Formula & Symmetry & System & Method & Remark & A_iso(¹⁷⁷Hf) [MHz] & ¹⁷⁷Hf anisotropic hyperfine parameter b (A∥ = a + 2b) [MHz] \\
\hline
monoclinic HfO2 & P21/c & S on O's site next to Sn on Hf's site, charge +1, spin 1/2, on the O site with 3 Hf at a mean 2.08 Å, about C1 symmetry, nucleus: Hf with 7 O at 2.05 to 2.31 Å and 1 S at 2.88 Å, 2.88 Å from the atom with the most spin & DD-PBE0 on HSE06 geometries & this charge is never the stable one; the isotropic part lacks core polarization & -11.7 & 0.38 \\
HfZrO4 & Pc & Al on Hf's site next to Al on Zr's site, polar orthorhombic phase, Hf and Zr in alternate (001) planes, charge -1, spin 1/2, about C1 symmetry, nucleus: Hf with 7 O at 2.00 to 2.42 Å, 2.42 Å from the atom with the most spin & r2SCAN on HSE06 geometries & this charge is never the stable one; the isotropic part lacks core polarization & -11.4 & -0.38 \\